1. CuV3O8 (P-1): r²SCAN O a-axis RMS displacement at 298 K 0.093 Å, u_rms(O) along b at 298 K 0.098 Å, O c-axis RMS displacement at 298 K 0.106 Å
2. Ag3O (P-31m): r²SCAN Ag c-axis RMS displacement at 298 K 0.101 Å, rms displacement of Ag perpendicular to c at 298 K 0.106 Å, O c-axis RMS displacement at 298 K 0.114 Å, rms displacement of O perpendicular to c at 298 K 0.105 Å
3. Mn2PtSe6 (No. 12): r²SCAN+rVV10 Mn a-axis RMS displacement at 298 K 0.102 Å, u_rms(Mn) along b at 298 K 0.086 Å, Mn c-axis RMS displacement at 298 K 0.103 Å, Pt a-axis RMS displacement at 298 K 0.094 Å, u_rms(Pt) along b at 298 K 0.070 Å, Pt c-axis RMS displacement at 298 K 0.087 Å
4. Sc2TeSe2 (No. 71): r²SCAN+rVV10 Se a-axis RMS displacement at 298 K 0.095 Å, u_rms(Se) along b at 298 K 0.076 Å, Se c-axis RMS displacement at 298 K 0.104 Å